First-principles data

Task: estimate the revPBE result for the rhombohedral PtCu$_{4}$ (10$\bar{1}$1) surface (R$\bar{3}$m, no. 166) (6.8 Å film) (remark: doubtful: the k-mesh, or the interpolation on it, may be too coarse).
Answer: electronic density of states near the Fermi level (within about 0.2 eV) 0.392 states/eV per atom

Task: estimate the optB88-vdW result for the rhombohedral PbMgSSe (11$\bar{2}$0) surface (R3m, no. 160) (4.0 Å film) (remark: doubtful: it includes the strain energy of another functional's geometry).
Answer: surface energy per unit area 0.39 J m-2

Q: What does DFT-LDA give for the (001) surface of CaGe (Cmcm) (3.9 Å film)?
A: The average nearest-neighbor distance is 2.702 Å, the height difference between the highest and lowest nuclei in the film is 2.087 Å and the separation of the closest pair of atoms is 2.419 Å.

Task: estimate the PET-MAD-S 1.6 (machine-learned potential) result for rhombohedral ordered InP$_{0.2}$As$_{0.4}$Sb$_{0.4}$ (R3m, no. 160).
Answer: volume per atom 30.3 A^3/atom